compound, method, remark, per-path rate constant for hopping in the lowest-barrier direction at 25 °C [s⁻¹], per-path rate constant for hopping in the lowest-barrier direction at 100 °C [s⁻¹], per-path rate constant for hopping in the lowest-barrier direction at 250 °C [s⁻¹], per-path rate constant for hopping in the lowest-barrier direction at 400 °C [s⁻¹]
single Mo adatom on a single pseudomorphic layer of Ag on Ru(0001), transition-state theory on RPBE with r2SCAN+rVV10's prefactor, "not checked against measurements; the added element's arrangement is assumed; only a scale, as the barrier is under 3 kT", 7.7e+11, 8.3e+11, 9.1e+11, 9.6e+11
a single Mo adatom on Mo(110) with Cu in a quarter of its top layer, transition-state theory on PBEsol with r2SCAN+rVV10's prefactor, not checked against measurements; the added element's arrangement is assumed, 0.00014, 0.25, 1300, 140000
isolated Mo adatom on Cu(100) whose top layer contains Ag at a fraction of 1/4, transition-state theory on RPBE with r2SCAN+rVV10's prefactor, "not checked against measurements; the adatom is metastable, as it's lower once it enters or rearranges the surface; the added element's arrangement is assumed", 370000, 9.2e+06, 3.7e+08, 2.8e+09